Computed values

When a shorted metal-ferroelectric-metal structure of Pca2_1 HfO₂(111) with Ru(0001) as top and bottom electrodes (6 cation planes thick, hcp Ru strained to fit the film, abrupt single-domain model, polarization counted from cubic fluorite, with 1/2 O added for each outermost cation at its top interface, polarized away from the top interface) is calculated with r2SCAN+rVV10 (remark: not checked against measurements), the out-of-plane zero-field polarization of the structure at the film center, relative to cubic fluorite is 28.4 μC/cm², the mid-film electric displacement is 27.4 μC/cm², the εzz at the film center (relative to bulk at the same in-plane lattice) is 0.1 % and the average out-of-plane polar cation–anion displacement in the bulk is 0.17 Å.